Computed values

Crystal  Case  Functional  Remark  Result
amorphous BN with sp² bonding  reaction B-N + HF → B-F + H-N of one molecule with one B-N bond, at one 1.46 Å bond picked for a low transition state, with the attacked B bonded to 3 N, and the leaving N to 3 B at angles of 95° and 139° to the bond  r²SCAN+rVV10  the glass is a bond-switching model  zero-point energy correction to the pre-reaction complex energy (relative to the free gas and the empty glass) 0.05 eV
reaction Ir(EtCp)(cod)* → Ir(cyclo[CCH2CH2CHCHCH2CH2CH])(EtCp)* + H* on Ir(111) precovered with 5.6 NH per nm²  1.61 nm² cell, cod: 1,5-cyclooctadiene  optB88-vdW//rev-vdW-DF2  the same calculation in rev-vdW-DF2 missed its lab check on clean surfaces' barriers; the layer has a lower arrangement that the search missed; the layer rearranges into a higher form than its reference, and a lower one may exist; the search may have missed a lower arrangement of the layer; any barrier to entering the layer is left out  E$_{a}$,app (from the gas-phase reactant) 0.04 eV
hexagonal gallium mononitride  point defect Pt$_\text{i}$, net spin 0 μB at charge +4 and 1 μB at charge +3  HISS  one charge is never the lowest (negative U); the carrier changes its orbital on the way; such barriers missed their lab check, and real ones can be far lower  ΔE$_{b}$ for e⁻ capture (Marcus), initial charge state +4 1.51 eV; hole capture barrier E$_{b}$ (classical, CCD, initial charge state q = +3) 0.08 eV; Marcus barrier height for hole trapping at the defect with charge +3 0.08 eV
InGaZnO$_{4}$ in the amorphous phase  O atom (neighbours Ga at 1.82 Å (which has 4 O), Zn at 1.95 Å (4 O), Zn at 1.98 Å (4 O), In at 2.48 Å (5 O)), defect-free, quenched sample 4, 1 eV broadening, energy scale calibrated to ZnO's measured peak  r²SCAN with half a core hole  such values missed their lab check; a learned potential made the glass  X-ray absorption onset E$_{onset}$ at the O K edge (0.25 Mb criterion) 532.17 eV; O K-edge XAS centroid (528–548 eV) 538.95 eV; energy of the 1st of 4 peaks in the oxygen K-edge X-ray absorption spectrum 536.0 eV; photon energy of O K-edge absorption peak 2 of 4 538.2 eV; energy position of peak 3 of 4 in the O K-edge absorption spectrum 540.2 eV; O K-edge XANES peak energy (peak 4 of 4) 542.3 eV
diamond cubic elemental silicon  point defect S$_\text{Si}$, charge +1, spin 1/2, about C3v symmetry, nucleus: Si with 4 Si at 2.35 to 2.37 Å, 3.76 Å from the atom with the most spin, mean of 6 alike  DD-PBE0 on HSE06 geometries  the isotropic part lacks core polarization  isotropic hyperfine constant a(²⁹Si) -9.22 MHz; A$_{dip}$(²⁹Si) (A∥ = A$_{iso}$ + 2A_dip) -0.57 MHz
O-precovered Ru(0001) (0.25 ML, hcp sites, 2×2)  I atom (in ISi; bonded to Si) of reacted SiI4 (split into ISi (on O and Ru) and 3 × I (on Ru)), coverage 0.99 per nm²  PBEsol ΔSCF on r²SCAN+rVV10 geometries  not checked against measurements; other products may be lower  I 3d5/2 binding energy shift relative to I bonded to Si in gas-phase SiI$_{4}$ (work function of the adsorbate-free surface added) -1.67 eV
dissociation of adsorbed cyclo[CCH$_{2}$CH$_{2}$CHCHCHCH$_{2}$CH] into cyclo[CCCH$_{2}$CH$_{2}$CHCHCHCH$_{2}$]* and H* on Al/Ir-terminated IrAl(110)  -  r²SCAN+rVV10//rev-vdW-DF2  not checked against measurements  ΔE of reaction with adsorbates at infinite separation -0.65 eV
wurtzite Ga$_{0.75}$Sc$_{0.25}$N with 12.5% La on the cation sublattice  stress-free, one quasi-random Ga30Sc12La6N48 cell  r²SCAN+rVV10  -  crystallographic density 5.489 g/cm3; effective polar phonon frequency normal to the c axis 466 cm-1; effective polar optical phonon frequency parallel to the c axis 399 cm-1